[rVV10] HgSrAsI (space group #166): lowest zone-center optical phonon frequency (negative if imaginary) = 14.86 cm^-1